Calculated properties

Ca1 Sn1 Zn1 in F4̄3m, cubic | DFT-PBEsol | DOS near E_F (about ±0.4 eV): 0.135 states/eV per atom
La2 Mg1 O6 V1 in R3̄, rhombohedral, neutral magnesium on the lanthanum site (Mg(La)), 30-atom cell | DFT-PBEsol | DOS near E_F (about ±0.4 eV): 0.367 states/eV per atom | spin polarization around the Fermi energy: 83.64 % | net spin magnetization integrated over the cell: 2 μ_B | largest single-site spin moment (m_max): 0.650 μ_B
TaNbCo5Ni in P4/mmm, neutral Ni vacancy, 32-atom cell | DFT-PBEsol | DOS near E_F (about ±0.4 eV): 1.010 states/eV per atom
ordered PtSe₁.₆Te₀.₄ in P3̄m1, trigonal, neutral missing selenium atom (V(Se)) (site 4 of 4), 45-atom cell | r2SCAN+D3(BJ) | DOS near E_F (about ±0.4 eV): 0.308 states/eV per atom
Ca1 Ni4 Pd2 Ta1 in P4̄m2, tetragonal | N12 | DOS near E_F (about ±0.4 eV): 0.735 states/eV per atom | mixing enthalpy with respect to P4/mmm CaTaPd₆ and P4/mmm CaTaNi₆: 23.60 meV per atom
Pd3 S1 in Cmcm, orthorhombic, antimony substituting for palladium (Sb(Pd)) (10-fold site), 8.33% Sb | DFT-r2SCAN | DOS near E_F (about ±0.4 eV): 0.520 states/eV per atom
Pd1 Si2 Ti2 in P4/mbm, tetragonal, neutral palladium on the titanium site (Pd(Ti)), 30-atom cell | DFT (LDA) (remark: doubtful: the average over energy may be far from the value at the Fermi level itself, and can even change the other way) | DOS near E_F (about ±0.4 eV): 0.629 states/eV per atom
Pt1 Se1 Te1 in P3m1, trigonal, neutral missing tellurium atom (V(Te)) (site 4 of 4), 36-atom cell | TM | DOS near E_F (about ±0.4 eV): 0.360 states/eV per atom
Ca1 Cu1 Sn1 in Pnma, orthorhombic, neutral calcium self-interstitial (Caᵢ), 24-atom cell | DFT-HSE06 | DOS near E_F (about ±0.4 eV): 0.359 states/eV per atom
In1 Ni3 Se2 Sn1 in R3̄m, rhombohedral, tellurium substituting for selenium (Te(Se)), 1 in 8 | DFT-HSE06 | DOS near E_F (about ±0.4 eV): 0.306 states/eV per atom
Cu6 Mg1 Si2 in P4/mmm, tetragonal | DFT-HSE06 | DOS near E_F (about ±0.4 eV): 0.226 states/eV per atom
Cr1 Pt7 in Fm3̄m, cubic, iron substituting for platinum (Fe(Pt)) (next to 12 Pt), 14.3% Fe | DFT-r2SCAN | DOS near E_F (about ±0.4 eV): 0.887 states/eV per atom | spin polarization around the Fermi energy: 16.60 % | net spin magnetization integrated over the cell: 8.216 μ_B | largest single-site spin moment (m_max): 3.605 μ_B